With DFT-HSE06, we obtain for Sb substituting for Ga (Sb<sub>Ga</sub>) in hexagonal GaN (neutral charge state) an on-site IFC of Sb (softest axis) of 18.4 eV/Å², a middle eigenvalue of the on-site force-constant matrix of Sb of 18.9 eV/Å² and an on-site spring constant k<sub>max</sub> of antimony in the direction of greatest stiffness of 18.9 eV/Å².
With DFT-r2SCAN, we obtain for Sb substituting for Ga (Sb<sub>Ga</sub>) in corundum-type Ga<sub>2</sub>O<sub>3</sub> (neutral charge state) an on-site IFC of Sb (softest axis) of 14.3 eV/Å², a middle eigenvalue of the on-site force-constant matrix of Sb of 18.2 eV/Å² and an on-site spring constant k<sub>max</sub> of antimony in the direction of greatest stiffness of 18.2 eV/Å².
Calculations on Sb on Si's site in beta-Si3N4 (space group P63/m) (charge +1) with DFT-r2SCAN yield an on-site IFC of Sb (softest axis) of 33.7 eV/Å², a middle eigenvalue of the on-site force-constant matrix of Sb of 40.5 eV/Å² and an on-site spring constant k<sub>max</sub> of antimony in the direction of greatest stiffness of 45.2 eV/Å².
Calculations on Sb on Ga's site in zinc-blende GaAs (space group F-43m) (neutral) with DFT-HSE06 (remark: rough, as its electronic state depends on the k-points; the force constants are rough) yield an on-site IFC of Sb (softest axis) of 8.5 eV/Å², a middle eigenvalue of the on-site force-constant matrix of Sb of 8.8 eV/Å² and an on-site spring constant k<sub>max</sub> of antimony in the direction of greatest stiffness of 8.8 eV/Å².
Calculations on Sb on P's site in zinc-blende AlP (space group F-43m) (neutral) with DFT-PBEsol yield an isotropic on-site force constant of Sb of 11.4 eV/Å².
Calculations on Sb substituting for Be (Sb<sub>Be</sub>) in wurtzite BeO (space group P6<sub>3</sub>mc, #186) (net charge +1 e) with DFT-r2SCAN yield an on-site IFC of Sb (softest axis) of 23.8 eV/Å², a middle eigenvalue of the on-site force-constant matrix of Sb of 25.0 eV/Å² and an on-site spring constant k<sub>max</sub> of antimony in the direction of greatest stiffness of 25.0 eV/Å².